DFT results

Within DFT-r2SCAN, cubic TaFeRuGe (F-43m, no. 216) is found to have a Fe–Ge nearest-neighbor distance of 2.63 Å, a Ta–Fe nearest-neighbor distance of 2.63 Å and a Ta–Ru nearest-neighbor distance of 2.63 Å.

Within r2SCAN+rVV10, triclinic C13H10Ag3As2NO5 (P-1, no. 2) is found to have an Ag–O nearest-neighbor distance of 2.14 Å.